Compound & Space group & System & Method & Remark & Result \\
\hline
α-quartz SiO$_{2}$(0001) with 9.7 F per nm², after replacing 2.1 O per nm² by 2 F each & - & lateral cell area of 1.44 nm² & r2SCAN+rVV10 & from a provisional projection & initial mean ICOHP of intact Si–O backbonds, surface Si later bonded to 1 added F -9.15 eV; ⟨ICOHP⟩ of intact Si–O backbonds, after modification, surface Si with 1 added F -9.28 eV \\
bare Ir(111) surface & - & band of the antisymmetric C-H stretch of CH2 bonded to C and Zn (mixed with the antisymmetric C-H stretch of CH3 bonded to C; one mode per cell) at the reacting site before the step ZnEt* → Zn* + Et* (earlier: ZnEt2 dissociates at its bond to Et), lateral cell size 1.0 nm² & r2SCAN+rVV10 & noisy force constants & Cartesian force constant of the bonded pair projected onto the bond axis 29.6 eV/Å²; portion of the band attributable to the stated motion 75 % \\
hafnium diboride (HfB$_{2}$) & P6/mmm & interstitial niobium (Nb$_\text{i}$) diffusion & PBEsol on r2SCAN geometries & not checked against measurements; may not be converged with the cell's size & solution energy at the highest saddle point, relative to bulk Nb 15.94 eV \\
ZrO$_{2}$:(Y,H) in the polar Pca2₁ phase, 3.12% cation-site Y and 1.56% anion-site H & - & unstressed, a single quasi-random Zr$_{31}$YO$_{63}$H supercell, uniform P reversal in which polar and spacer layers trade places & HSE06 on r2SCAN+rVV10 geometries & - & theoretical band gap (at the transition state) 5.63 eV \\
Sn_Ga-H complex near the a-Al$_{2}$O$_{3}$/a-InGaZnO$_{4}$ interface & - & 2.5 Å deep in a-InGaZnO$_{4}$, measured from interface 2 & HSE & one site in one model; not checked against measurements & energy released on binding a free H atom, with the Fermi level at the valence-band maximum of amorphous InGaZnO$_{4}$ 5.17 eV; detachment energy of hydrogen as a free atom when the Fermi level lies at midgap of amorphous InGaZnO$_{4}$ 3.86 eV; energy released on binding a free H atom, with the Fermi level at the conduction-band minimum of amorphous InGaZnO$_{4}$ 2.55 eV \\
SiO$_{2}$ on the {0001} faces of 4H-SiC & - & Si atom (bonded to 2 O at 1.59 to 1.67 Å, 1 C at 2.02 Å and 1 Si at 2.63 Å; 1.4 Å from the defect's centre; 1.5 Å into the amorphous SiO2 from the interface at the C face (000-1) of 4H-SiC) at an O vacancy (charge 0; 2.5 Å into the amorphous SiO2 from the interface at the C face (000-1) of 4H-SiC) in a stack & HSE06 ΔSCF & atoms' shifts narrowly missed their lab check; one small model of the interface; the frozen core made Si's shifts 12% too large in test molecules & ΔBE (Si 2p, same atom, with defect minus without) -0.40 eV \\
bilayer of GaSe-type Ga2SSe (Se-Ga-Ga-S from the bottom) on HfS2 in AbC AbbA stacking & - & anion positions in capital letters, lowest plane first, strained to remove the lattice mismatch & rev-vdW-DF2 & not checked against measurements & E$_{v}$ vs. top-surface vacuum level -6.274 eV; CBM energy referenced to the top-surface vacuum level -5.510 eV \\
aqueous-phase scission of the zirconium–oxygen bond in Zr(OH)$_{3}$-OZr(OH)$_{3}$ (a molecular model for ZrO$_{2}$) by H$_{2}$O$_{2}$ (whose oxygen–oxygen bond stays intact) & - & 3 additional explicit water molecules, 1 M etchant, alternative to the lowest pathway found, incoming group binds to the metal first & ωB97M-V/C-PCM//B3LYP-D4 & this method missed its lab check; the metal has fewer neighbors than in many solids, so may react far more easily than its film; the metal may hold too few waters; ωB97M-V's barriers on metals are below measured ones; forms with a further bridge, which can be much lower, were left out & Gibbs free energy of activation ΔG‡ at 25 °C for the greatest climb from the reactants or any previously reached minimum 69.4 kJ mol⁻¹ \\
reaction Pt(acac)2(g) + 6 NH3(g) → Pt(s) + 6 HCN(g) + 4 CO(g) + 13 H2(g) & - & acac: acetylacetonate & optB88-vdW//rev-vdW-DF2 & this method missed its lab check, putting depositions too far uphill & reaction energy (electronic) 17.20 eV; ΔG$_{rxn}$ (200 °C, each gas at 1 bar) 3.46 eV; ΔG$_{rxn}$ (300 °C, each gas at 1 bar) 1.26 eV; ΔG$_{rxn}$ (400 °C, each gas at 1 bar) -0.95 eV \\
the reaction CH3CH(CH3)NCHCNC(CH3)CH3* → CH3CH(CH2)NCHCNC(CH3)CH3* + H* on Co/Si-terminated CoSi2(110) & - & - & rev-vdW-DF2 & - & d$_{TS}$(C-H), breaking bond 1.53 angstrom; ν‡ (magnitude of the imaginary frequency, fixed slab) 869 cm-1; net adsorbate charge at the transition state from Bader analysis -1.90 e; ZPE(TS) − ZPE(reactant state) -0.13 eV \\
amorphous indium gallium oxide with an atomic In:Ga ratio of 3:1 & - & O atom (bonded to 3 In and 1 Ga at 1.98 to 2.22 Å), quenched structure 8, no defects & HSE06 on r2SCAN geometries & such values missed their lab check; a learned potential made the glass & nuclear quadrupole coupling constant C_Q of ¹⁷O 2.86 MHz \\
Al(N(CH$_{3}$)$_{2}$)2(EtCp)(ads) → Al(N(CH$_{3}$)$_{2}$)2(ads) + EtCp(ads) on CoAl(110) with mixed Al/Co termination & - & - & harmonic transition-state theory on RPBE//rev-vdW-DF2 & an adsorbate's ring lies on the surface, and has nearly left its metal & log10 k$_{f}$(200 °C) in s⁻¹ 12.8; log10 k$_{f}$(300 °C) in s⁻¹ 13.0; log10 k$_{f}$(400 °C) in s⁻¹ 13.1 \\